DFT results

Compound	Space group	Functional	Magnetization M [Bohr magnetons per atom]
RuGaH₆	R-3	PBEsol+SOC	0.12